Simulation summary

Within rMS-RPBEl, monoclinic Mn3IrRhTe8 (Cm, no. 8) (4 GPa) is found to have a D(E) averaged from about 0.4 eV below to about 0.4 eV above EF of 0.579 states/eV per atom, a spin polarization near the Fermi level of -1.55 % and a maximum spin magnetic moment on a single atom of 3.469 Bohr magnetons. trigonal Pb7SiC4 (P3m1, no. 156) was studied in SCAN, where its ΔHf equals 0.84 eV per atom.